Calculated properties

DFT (PBEsol) run on WTa2, (001) slab, thickness ≈ 10 Å, V substituted for the outermost Ta finished: density of states within about 0.2 eV of the Fermi level = 1.293 states/eV per atom, spin polarisation near the Fermi level = 45.55 %, largest spin moment on one atom = 0.820 μB
DFT (PBEsol) run on CV2, (110) slab, thickness ≈ 7 Å, Ti substituted for the outermost V finished: density of states within about 0.2 eV of the Fermi level = 0.987 states/eV per atom
HSE12s run on PtIr2 in #63, (0 0 1) facet, 9.6 Å thick layer finished: density of states within about 0.2 eV of the Fermi level = 0.987 states/eV per atom
DFT (r2SCAN) run on Au2PtMg3 in #123 finished: density of states within about 0.2 eV of the Fermi level = 0.302 states/eV per atom
DFT (r2SCAN) run on RuTa5 in #65, (0 1 0) facet, 13.7 Å thick layer finished: density of states within about 0.2 eV of the Fermi level = 0.865 states/eV per atom
AM05 run on Ag2RuSc3 in #123, (1 1 0) facet, 6.9 Å thick layer finished: density of states within about 0.2 eV of the Fermi level = 0.890 states/eV per atom
DFT (PBEsol) run on YNi2CuGa4 in R-3m, (11-20) surface, 10.1 Å film finished: density of states within about 0.2 eV of the Fermi level = 0.457 states/eV per atom
SOGGA run on Al2ZnAu2 in #59 finished: density of states within about 0.2 eV of the Fermi level = 0.233 states/eV per atom
DFT (LDA) run on RhW in #123, (1 1 0) facet, 11.6 Å thick layer finished: density of states within about 0.2 eV of the Fermi level = 0.816 states/eV per atom
DFT (PBEsol) run on Al2Ga2Mg in #139, (1 0 0) facet, 6.2 Å thick layer finished: density of states within about 0.2 eV of the Fermi level = 0.400 states/eV per atom
rev-vdW-DF2 run on Ag2Pt7 in #162, (0001) facet, 13.8 Å thick layer finished: density of states within about 0.2 eV of the Fermi level = 1.267 states/eV per atom
DFT (LDA) run on ZnTi in #123 finished: density of states within about 0.2 eV of the Fermi level = 1.071 states/eV per atom, mean Fermi velocity = 3.055 10⁵ m/s